DFT results

At the HSE06 hybrid DFT level, As on O's site in monoclinic ZrO2 (P21/c) (charge 0, spin 1/2, on the O site with 3 Zr at a mean 2.09 Å, about C1 symmetry, nucleus: Zr with 6 O at 2.07 to 2.29 Å and 1 As at 2.53 Å, 2.53 Å from the atom with the most spin) (remark: this charge is never the stable one) shows a ⁹¹Zr quadrupole coupling constant CQ of 34.5 MHz, an asymmetry parameter of the electric-field-gradient (EFG) tensor of 0.60, a local spin population from Voronoi analysis of 0.076 electrons, a s contribution to the site's PAW-sphere spin magnetisation of 0.011 electrons, a net p-electron spin within the atom's projector augmented-wave sphere of 0.004 electrons and an atomic d spin population ρd (PAW sphere) of 0.041 electrons.

According to HSE06 hybrid DFT, the N_{O}–V_{O} center in ordered Hf₀.₅Zr₀.₅O₂ (Pc) (polar orthorhombic phase, Hf and Zr in alternate (001) planes, charge 0, spin 1/2, on the O site with 1 Hf and 2 Zr at a mean 2.11 Å and the O site with 2 Hf and 2 Zr at a mean 2.19 Å, about C1 symmetry, nucleus: Zr with 6 O at 2.10 to 2.22 Å, with the most spin) has a ⁹¹Zr quadrupole coupling constant CQ of -53.0 MHz, an asymmetry parameter of the electric-field-gradient (EFG) tensor of 0.48, a local spin population from Voronoi analysis of 0.311 electrons, a s contribution to the site's PAW-sphere spin magnetisation of 0.033 electrons, a net p-electron spin within the atom's projector augmented-wave sphere of 0.009 electrons and an atomic d spin population ρd (PAW sphere) of 0.098 electrons.